DFT results

| crystal | symmetry | functional | result | expt. |
|---|---|---|---|---|
| Sc2CuZn2 | C2/m | r2SCAN | PDOS(EF) of scandium 3d orbitals per eV per atom of Sc 1.18; PDOS(EF) of copper 3d orbitals per eV per atom of Cu 0.084; PDOS(EF) of zinc 3d orbitals per eV per atom of Zn 0.013 | - |
| Y2Pd2Cu15 | R-3m | r2SCAN | electronic density of states at the Fermi level N(EF) 0.34 per eV per atom | - |
| LaAg6Ga2 | P4/mmm | r2SCAN | dNN(Ga–Ga) 2.46 Å; shortest Ag–Ga bond length 2.63 Å; dNN(Ag–Ag) 2.86 Å; shortest La–Ga bond length 3.36 Å | - |
| Er3NiGaS7 | P63 | r2SCAN | mean Bader atomic volume of erbium 14.8 Å3; mean Bader atomic volume of nickel 10.3 Å3; mean Bader atomic volume of gallium 11.3 Å3; mean Bader atomic volume of sulfur 24.7 Å3 | - |
| MnRhIrGa | F-43m | r2SCAN | Mn-site μ_spin magnitude (incl. SOC) 3.81 Bohr magnetons; Rh-site μ_spin magnitude (incl. SOC) 0.19 Bohr magnetons | - |
| Ba6AsP2Cl3 | C2/m | r2SCAN+rVV10 shifted to the HSE06 gap | calculated optical absorption onset relative to Eg 0.03 eV; direct-transition absorption onset at α = 10 × 10⁴ cm⁻¹ 2.49 eV; coefficient of direct absorption for 589 nm light 7.2 per μm; ideal solar cell efficiency η (thickness L = 0.5 μm, direct absorption) 26.2 % | - |
| GdRu3B2 | P6/mmm | r2SCAN | ε2^inter(0.5 eV) 54; ε2^inter(0.75 eV) 47; ε2^inter(1 eV) 50; ε2^inter(1.25 eV) 39; ε2^inter(1.5 eV) 23; ε2^inter(2 eV) 14 | - |
| Ca3V2Si3O12 | P-1 | r2SCAN+U | energy above the convex hull 0.0 meV per atom; ρ 3.76 g/cm³ | Ca3V2Si3O12 (garnet, Ia-3d): density 3.765 g/cm³ (298 K, X-ray diffraction) |